freestanding HfO2 membrane with (111) faces and 6 cation layers, derived from the polar oIII polymorph (Pca2_1), polar axis along c, 1×2 cell of 90 Å² with 2 La on Hf sites in the middle layers, 1 O vacancy, and 2 each of OH⁻ added on the positive face and H⁺ on the negative face; one-shot HSE06 on r2SCAN+rVV10 orbitals and geometries (remark: not checked against measurements); La solution energy with hexagonal La2O3 as reactant and monoclinic HfO2 as product: 0.694 eV per La
substrate-free ZrO2 film 6 cation layers thick, cut parallel to the (-111) plane of the monoclinic P21/c crystal, 2x1 cell, bare film, La-doped at 2 Zr sites with 1 O vacancy, cell area 89 Å², dopants in the 2nd cation layer; PBEsol on r2SCAN+rVV10 geometries (remark: not checked against measurements); La solution energy with hexagonal La2O3 as reactant and monoclinic ZrO2 as product: 0.682 eV per La; change in the vacuum level difference across the slab relative to the undoped slab (surface closer to the dopants minus surface farther away): -0.17 eV